Computed values

* bare Mo(110) versus amorphous Al2O3 with 7.2 OH per nm², initial uptake of diethylzinc with no inhibitor, precursor at 10 Pa: transition-state theory on r²SCAN+rVV10 (no better than guessing on published processes) (remark: this method missed its lab check on sticking probabilities; first steps on ideal surfaces, not a film's selectivity; one patch of a glass that a learned potential made; the slab has a lower form; this approach missed its lab check on selectivity; uptake on Mo(110) may be too high) log10 of the uptake selectivity for Mo(110) over Al2O3 (ratio of rates) at 150 °C 0.0, log10 of the uptake selectivity for Mo(110) over Al2O3 (ratio of rates) at 250 °C 0.0, log10 of the uptake selectivity for Mo(110) over Al2O3 (ratio of rates) at 350 °C 0.1